formula & space group & case & method & remark & result \\
\hline
otherwise adsorbate-free AlN(101̄0) surface & - & reaction GaCl3(g) + NH2* → NH(GaCl2)* + HCl(g) (exchange with a surface group; the two bonds swap partners) at a surface Al atom, next to an H-covered N atom, in-plane cell area 1.23 nm² & r2SCAN+rVV10 & not checked against measurements; the products lie above the transition state; the reference surface relaxed to a lower form; the saddle covers only part of the step; the surface rearranged as it relaxed & activation energy from the adsorbed state 2.35 eV; transition-state energy relative to the separated reactants -1.48 eV; energetic span of the reaction path, desorption included (largest rise from any state to a later one) 3.07 eV \\
AlN:O (P6₃mc) with [O] = 6.7×10²⁰ cm⁻³ (1.39% of N sites) & - & periodic charge-neutral doping, pristine r2SCAN lattice constants, SOC not included & HSE06 on r2SCAN geometries & not checked against measurements; its carriers are neither clearly free nor bound & doping-induced valence band edge shift (aligned at the host cores) -0.029 eV; spectral weight retained by the valence band edge 98 %; O share of the VB edge 0.2 %; change in CBM energy due to doping, with the host atom cores as reference -0.244 eV; retained spectral weight at the conduction band minimum (CBM) 87 %; O contribution to the conduction band minimum 4.2 % \\
RuAl & Pm3̄m, cubic & substitutional vanadium impurity at the Al site & PBEsol on r2SCAN geometries & not checked against measurements & heat of solution of vanadium (references: bulk V and bulk Al) 0.02 eV \\
reconstructed OH-terminated amorphous InGaZnO₄ surface after OH-to-Br exchange at 3.4 nm⁻² & - & recoil ejection of Zn from the surface, θ = 0° kick along the outward normal to Zn, 13.34 eV, anchored by 3 Zn-O and 1 Zn-Br bonds, 1.80 Å below the highest atom, 1.16 nm² cell, 0 K, single trajectory & r2SCAN molecular dynamics & a learned potential made the glass & magnetisation integrated within the Zn's atomic spheres at t = 8.54 fs 0.00 μ_B; magnetisation integrated within the Zn's atomic spheres at t = 17.52 fs 0.00 μ_B; magnetisation integrated within the Zn's atomic spheres at t = 26.52 fs 0.00 μ_B; magnetisation integrated within the Zn's atomic spheres at t = 37.02 fs 0.00 μ_B; magnetisation integrated within the Zn's atomic spheres at t = 47.52 fs 0.00 μ_B; magnetisation integrated within the Zn's atomic spheres at t = 59.52 fs 0.00 μ_B \\
α-quartz SiO₂ & P3₂21, trigonal & pair made of a substitutional Mg impurity at the Si site and Na in an interstitial position (Mg_Si–Naᵢ), energetically preferred configuration in each charge state & r²SCAN & not checked against measurements & (−1/0) defect level above the top of the valence band 1.51 eV \\
an O vacancy near the interface of orthorhombic HfO2(100) on amorphous SiO2 & - & 3.0 Å into the amorphous SiO2 from interface 1, at a site bonded to 2 Si, Fermi level at the VBM of orthorhombic HfO2, against O2 molecules & HISS & one site in one model; not checked against measurements & E_f (q = +2) -0.05 eV; E_f (q = +1) 3.36 eV; E_f (q = 0) 5.79 eV \\
substitutional zinc (Zn_Hf) near the interface in an amorphous HfO₂-on-InGaZnO₄ stack, both layers amorphous & - & interface 2, depth 2.6 Å into a-HfO₂, 6 oxygen neighbors & HSE & one site in one model; a metastable level; this method missed its lab check & Fermi level above the amorphous InGaZnO₄ VBM at which charge states -1 and -2 have equal formation energy 1.45 eV; CTL (-1/-2) depth below the a-InGaZnO₄ CBM 1.18 eV; Fermi level above the amorphous HfO₂ VBM at which charge states -1 and -2 have equal formation energy 0.99 eV; CTL (-1/-2) depth below the a-HfO₂ CBM 4.57 eV \\
layered hexagonal AlN co-doped with 16.7 cat% Zn and 16.7 cat% Ti, held flat & - & wz (0001) in-plane lattice, ε∥ = -1%, 1 SQS, Al₃₂Zn₈Ti₈N₄₈ & HSE06 on r2SCAN+rVV10 geometries & not checked against measurements & relative energy with respect to the wurtzite film 403.3 meV per formula unit \\
bare (100) facet of MgO & - & band of the rock of CH3 bonded to N (the highest in wavenumber of 3 such; one mode per cell) at the reacting site after the step SiMe3(NMe2) → SiMe3* + NMe2*, 1.4 nm² surface cell & r2SCAN+rVV10 & such values missed their lab check in r2SCAN+rVV10; the product may have lower forms & harmonic frequency 1226 cm-1; harmonic frequency with H replaced by D 1060 cm-1 \\
amorphous gallium zinc oxide with an atomic Ga:Zn ratio of 1:5 & - & O atom (bonded to 1 Ga and 3 Zn; 3.45 Å from the defect) at an O vacancy holding two H (charge 0; as two H on metals; the missing O was bonded to 4 Zn; nearest metals Zn at 2.0 Å, Zn at 2.1 Å, Zn at 2.4 Å, Zn at 2.8 Å and Zn at 2.9 Å) & r²SCAN & not checked against measurements; a learned potential made the glass; includes a lasting rearrangement of the glass; with the core hole its sign may differ & O 1s BE shift (initial state only) vs. mean O BE of the defect-free film 0.17 eV; ΔEB(O 1s, initial state) with respect to the same site in the defect-free cell -0.16 eV \\
interstitial F in non-crystalline Ga-Zn oxide of metal ratio Ga:Zn = 5:1 & - & site where it relaxes to a fluoride ion in charge state -1, F coordinated to two Ga atoms at 1.94 and 1.95 Å, EF at the CBM, relative to ½F₂ & HSE & a learned potential made the glass; not checked against measurements; one site in one model & E_f (q = -1) -3.47 eV \\
clean iridium (111) surface & - & ordered monolayer of the alcohol C8H18O (R-OH → RO* + ½ H2, R = octyl), areal density 4.49 nm⁻², 2-molecule supercell & rev-vdW-DF2 & this kind of calculation missed its lab check & monolayer thickness (top atom of the uncoated surface to top atom of the molecules, excluding H) 9.8 angstrom \\
zinc-blende GaAs & F4̄3m, cubic & pair made of a substitutional N impurity at the As site and a substitutional Se impurity at the As site (NAs–SeAs), charge +1, Cs symmetry, atom: the defect's N, with 4 Ga as neighbours & r²SCAN & - & largest eigenvalue of the on-site force-constant matrix (all other atoms held fixed) 11.1 eV/Å²; on-site force constant along the intermediate principal axis (all other atoms fixed) 9.74 eV/Å²; self-force constant along the softest principal axis with the rest of the lattice frozen 9.11 eV/Å² \\
F-terminated m-ZrO₂(1̄11) (18.0 F nm⁻²) & - & reaction Zr(C2H5)* + F* + C2H6(g) → Zr(C2H5)2* + HF(g) at a top Zr atom (originally bonded to 6 F; already out on the surface, 6.4 Å from its lattice site), rebuilt surface structure, A_cell = 1.33 nm² & ωB97M-V//r2SCAN+rVV10 & not checked against measurements; includes a rearrangement of the surface; the surface has many rebuilt forms, and lower ones may exist; the surface is metastable, as it has a lower form & reaction energy of the ligand's uptake 2.59 eV \\
PtAl2 & Fm-3m & La on Al's site, rich limits set by the pure elements or spontaneous vacancies, ignoring other compounds & optB86b-vdW on r2SCAN geometries & not checked against measurements; may not be converged with the cell's size & solution energy of La under Pt-rich conditions, relative to bulk La 0.08 eV; solution energy of La under Al-rich conditions, relative to bulk La 1.41 eV \\
an O vacancy with added N near the interface of amorphous ZrO2 on amorphous SiO2 & - & 0.3 Å into the amorphous ZrO2 from interface 1 & TASK & one site in one model; one charge is only metastable; the glass itself may hold the carrier; the defect moves or rebonds away from this site; includes a wider rearrangement of the stack; the same calculation in HSE06 missed its lab check & Fermi level above the amorphous ZrO₂ VBM at which charge states +4 and +3 have equal formation energy -0.69 eV \\
amorphous indium zinc oxide with an atomic In:Zn ratio of 1:5 & - & O atom (bonded to 4 Zn; 2.79 Å from the defect) at interstitial H (charge -1; as H on metal; nearest metals Zn at 1.7 Å, Zn at 1.8 Å, Zn at 2.2 Å, Zn at 2.7 Å and Zn at 2.7 Å) & LAK on r2SCAN geometries & such values missed their lab check; a learned potential made the glass; usually not the lowest form at this charge & C_Q(¹⁷O) 1.37 MHz \\
interstitial-type H defect near the boundary of non-crystalline HfO₂ on non-crystalline In₂O₃ & - & host a-In₂O₃, depth from interface 1: 0.9 Å, bonded neighbors: 1 O at q = +1, 2 In at q = -1 & r²SCAN & one site in one model; one charge is only metastable; its depth differs with its charge; the same calculation in HSE06 missed its lab check & Fermi level above the amorphous In₂O₃ VBM at which charge states +1 and -1 have equal formation energy 2.82 eV \\
5-atom palladium cluster supported on β-Si₃N₄(101̄0) bearing 4.5 NH₂ and 4.5 NH per square nanometre & - & without surface reaction & GGA-PBEsol & the same calculation in r2SCAN+rVV10 missed its lab check; the flat form isn't level & total energy difference, heaped or upright configuration minus flat-lying configuration -0.84 eV \\
zinc interstitial in amorphous Zr₂Al₂O₇ & - & in charge state +1, EF = (E_VBM + E_CBM)/2, averaged over the most favourable site per cell & r2SCAN+rVV10 on r2SCAN geometries & not checked against measurements; a learned potential made the glass; charge or spin leaves the guest in some cells & solution energy referenced to bulk Zn 0.94 eV; E_sol (ref. free Zn atom) -0.74 eV \\
Ge interstitial in a-SiBCN with 8% H & - & 0 charge state, average over supercells & DD-PBE0 on r2SCAN geometries & not checked against measurements; the glass is a bond-switching model; the guest binds to a flaw of the glass in some cells; a lower path may be missing & overall barrier to travel 10 Å from the most stable position 2.74 eV \\
(001)-oriented polar orthorhombic ZrO₂ (space group Pca2_1) between short-circuited titanium-terminated TiN(111) electrodes & - & 8 cation planes thick, rock-salt TiN strained to fit the film, abrupt single-domain model, polarization counted from cubic fluorite, with 1/2 N added for each outermost cation at its top interface, polarized toward the top interface & RPBE on r2SCAN+rVV10 geometries & not checked against measurements; a band edge is near the Fermi level in r2SCAN+rVV10, so carriers may spill into the film in the reference capacitor; electrons in the film probably pin an interface's barrier in the reference capacitor & Δ(E_CBM − EF) at the top interface relative to the stoichiometric termination 0.21 eV \\
third transition state in the aqueous cleavage of the In-As bond of In(OH)2(H2O)-AsH2 (a cluster model of InAs) by acetic acid & - & 3 further explicit waters, etchant at 1 mol/L, a path on which the metal first binds the new group; at this point: In-As breaks & B3LYP-D4/C-PCM & - & In–As(leaving group) distance 3.620 angstrom; imaginary-mode frequency νi (magnitude) 31 cm-1 \\
NbAl₃(101) slab & I4/mmm, tetragonal & Al3Ti-type (D0_22), relaxed 1×1 slab of 17.5 Å, cut across a 0.87 Å interlayer spacing, Al termination on both faces, on one face the Nb site 0.78 Å under the topmost atom & r²SCAN & r2SCAN probably overstates the clean faces' magnetism & outward displacement from the ideal bulk position -0.02 angstrom; lateral atomic relaxation from the bulk-truncated position 0.05 angstrom; Bader effective charge Q -0.48 e; shortest niobium-aluminum distance 2.677 angstrom \\
a free-standing (101) film of 6 cation layers cut from tetragonal (P42/nmc) ZrO2 & - & indexed on a 3.6 × 3.6 × 5.2 Å cell, bare, doped with 1 Y for Zr and 1 interstitial H per 45 Å² cell, dopants in the middle layers & r2SCAN+rVV10 & not checked against measurements; the doped film is only metastable & energy of solution with bixbyite Y₂O₃ and H₂O as reactants and monoclinic ZrO₂ as product 0.139 eV per Y; vacuum-level step change abs(ΔE_vac(doped) − ΔE_vac(undoped)) 0.32 eV \\
diffusion of Cl along the Mo(110)–TaN(0001) coincidence boundary, with Ta-terminated WC-type TaN & - & commensurate 15:14 interface supercell, rotated 0.4°, TaN strained 1.4%/-0.7% & GGA-PBEsol & the same calculation in r2SCAN missed its lab check; an idealized interface & excess energy of Cl on a substitutional site over the most favorable Cl configuration there 0.00 eV; relative energy of the Cl interstitial or interstitialcy, referenced to the most stable Cl state there 0.58 eV \\
elementary step CH₃CH₂I* → CH₃CHI* + H* on I-covered Ru(0001) with 4.9 preadsorbed I atoms per nm² & - & supercell area of 1.02 nm² & r2SCAN+rVV10//rev-vdW-DF2 & the same calculation in rev-vdW-DF2 missed its lab check on clean surfaces' barriers; the clean surface's value is doubtful & ΔETS relative to the clean surface (gas-phase reference for both) 1.67 eV \\
amorphous oxide with a metal composition of In:Ga:Zn = 2:3:1 & - & O atom (bonded to 2 In, 1 Ga and 1 Zn; to 1 In, 1 Ga and 1 Zn without the defect; 3.01 Å from the defect) at an O vacancy holding one H (charge -1; as H on metal; the missing O was bonded to 1 In, 1 Ga and 2 Zn; nearest metals Zn at 1.8 Å, Zn at 1.9 Å, Ga at 2.1 Å, In at 2.4 Å and In at 3.4 Å) & LAK on r2SCAN geometries & such values missed their lab check; a learned potential made the glass; metals trap two of the electrons, and in HSE06 such forms are almost never as stable as charge +1; the sign means little, as η is near 1 & C_Q(¹⁷O) 3.32 MHz \\
reaction SiCH3* + H* → CH4* + Si* on Sc/Si-terminated ScSi(010) (axes c < a < b) & - & - & r2SCAN+rVV10//rev-vdW-DF2 & the same calculation in rev-vdW-DF2 missed its lab check; only an estimate, as no saddle converged & Ea relative to separately adsorbed reactants 1.08 eV \\
zinc-blende InP & F-43m & S on P's site next to interstitial H, in its lowest form at each charge & HSE & the pair may not be bound; it may have changed its form & formation energy shift for q = +2 at EF = EV under -2% in-plane biaxial strain on (001), energetically preferred orientation 272 meV \\
Ta_Al substitution at the Σ3 (111)[11̄0] STGB in CsCl-type NiAl & - & with 7.04 solute atoms per square nanometre & PBEsol + Landauer transport & the same calculation in r2SCAN missed its lab check on pure metals' clean boundaries; may not be converged & added area-specific resistance vs. the undoped boundary 1.73 fΩ m²; resistance–area product (RA) 2.41 fΩ m²; electron reflection coefficient R (mean) 72.3 %; Landauer conductance per unit cross-sectional area 0.2997 ×10¹⁵ S/m² \\
wurtzite GaN & - & pair made of a substitutional As impurity at the N site and a substitutional B impurity at the Ga site (AsN–BGa), charge +1, Cs symmetry, local vibrational mode: the 6th highest of 7, in a phonon gap & r²SCAN & its lab check passed, but had no case like this & harmonic vibrational frequency 401 cm-1; harmonic wavenumber ν̃ after ¹¹B → ¹⁰B isotope substitution of the defect boron atom 405 cm-1 \\